At the r2SCAN level, a slab model of the (111) surface of Al₃Ti (approximately 11 Å thick) shows an electronic density of states near the Fermi level (within about 0.2 eV) of 0.340 states/eV per atom.
According to r2SCAN, CoNi₄ (110) (space group No. 87) (11.6 Å thick) has a net magnetic moment μ of 0.99 μB per atom.
At the r2SCAN level, Ag substituting for Cu in Ba2CuO4 (space group I4/mmm) (1 in 5) shows an a of 4.038 Å, a c lattice constant of 12.96 Å, an avg. dopant–NN distance (6 neighbors) of 2.075 Å and a lattice volume change on a per-atom basis of 1.754 %.
According to r2SCAN, C₄MoTi₃ (112̄0) (space group No. 166) (7.6 Å thick) has a calculated energy band gap of 0.00 eV.
At the r2SCAN level, a neutral O interstitial in Co7Ge2Si2 (space group P3m1) (33-atom cell, from the pure elements) (remark: doubtful: it includes the strain energy of another functional's geometry) shows an E_f of -1.35 eV.
According to optPBE-vdW, WCo2Ni (space group I-4m2) has a net magnetic moment μ of 0.25 μB per atom.
At the r2SCAN level, TiPdIn (space group P-62m) (remark: doubtful) shows a bulk elastic modulus of 133 GPa.
According to r2SCAN, a substitutional lead impurity at the molybdenum site (Pb(Mo)) in MoNi₅ (space group No. 216) (substituted fraction x = 1/4) has a substitutional energy of 1.09 eV.
According to PET-MAD-S 1.6 (machine-learned potential), tetragonal Ag₂CdI₄ (space group No. 121) has a volume per atom of 38.2 A^3/atom.
According to rev-vdW-DF2, a 2D sheet of Ge₄Se₅Sn₄Te₃ (space group No. 6) (1 monolayer) (remark: doubtful: the cells may differ in a second way, such as a distortion that only some of them made, so their differences needn't come from the stated change) has a calculated Eg^dir of 0.566 eV.
According to HSE12s+SOC, AuBaBiPtSb (space group No. 11) has an electronic density of states near the Fermi level (within about 0.2 eV) of 0.293 states/eV per atom.
According to PBEsol, a neutral Co vacancy in ScCo4Al8 (space group I4/mmm) (26-atom cell, from the pure elements) (remark: doubtful: it relaxed to a cell whose proportions differ from the given one's by over 8%) has an E_f of 1.82 eV.
According to LAK, a substitutional indium impurity at the tin site (In(Sn)) in NiAs-type CuSn (25% In doping) has an electronic density of states near the Fermi level (within about 0.4 eV) of 0.281 states/eV per atom.
According to PET-OMat-S (machine-learned potential), Ag₂CuMg (100) (space group No. 119) (7.9 Å thick) has a surface energy γ of 0.95 J m-2.
At the r2SCAN level, BaMnP (space group P4/nmm) shows a net magnetic moment μ of 0.60 μB per atom.
At the r2SCAN level, a substitutional oxygen impurity at the sulfur site (O(S)) in a sheet of BiFS (8.33% O doping) shows a calculated largest eigenvalue gap in the neighborhood of the Fermi level of 2.249 eV and a calculated ε(lowest unoccupied) − ε(highest occupied) of 2.249 eV.